First-principles data

- (010)-oriented ZrSb surface [Cmcm], film thickness 10.4 Å: DFT-r2SCAN computed VBM–CBM gap 0.00 eV
- Cs2NaTiCl6, (110) film, with a thickness of about 11 Å: DFT-PBEsol a-axis lattice constant 7.280 angstrom, unit-cell parameter b 10.30 angstrom, average nearest-neighbor distance ⟨dNN⟩ 2.652 angstrom, height difference Δz between the highest and lowest atoms 10.50 angstrom
- (11-20)-oriented In3GaTe4 surface [R-3m], film thickness 8.6 Å: DFT-HSE06 N(E) within ~0.2 eV of EF 0.261 states/eV per atom
- InGa2AlP4 [Amm2], neutral point defect P_Ga (site 1 of 2), cell size N_atoms = 32: WC (remark: doubtful) total spin magnetic moment of the cell 0.221 Bohr magnetons, maximum site-projected spin moment 0.036 Bohr magnetons
- TiCoSi [P31m]: vdW-DF2 N(E) within ~0.4 eV of EF 0.823 states/eV per atom
- TaNb6In [Pm-3], neutral N interstitial, 32-atom cell: r2SCAN+D3(BJ)-ATM N(E) within ~0.4 eV of EF 0.825 states/eV per atom
- AlTiTaO6 [P42nm], neutral point defect Ta_Al, 36-atom supercell, elemental reference states: DFT (LDA) (remark: doubtful: it includes the strain energy of another functional's geometry) E_f 1.38 eV
- La2PdZnAs2O2 [P-4m2], point defect Sn_As, sublattice concentration 1/8: r2SCAN+rVV10+SOC N(E) within ~0.4 eV of EF 0.314 states/eV per atom
- CdHg3S2Te2 [Amm2], neutral point defect Hg_Cd, cell size N_atoms = 32: DFT-r2SCAN computed energy separation between the highest filled and lowest empty states 0.000 eV
- purple plague (AuAl2), point defect Nb_Al, sublattice concentration 1/16: vdW-DF-C09 N(E) within ~0.4 eV of EF 0.308 states/eV per atom
- Ag2CdGeS4 [Pna21], point defect Pb_Ge, sublattice concentration 1/4: r2SCAN+rVV10 substitution energy 1.13 eV
- BaCu2O3 [Cmmm]: DFT (LDA) N(E) within ~0.4 eV of EF 0.316 states/eV per atom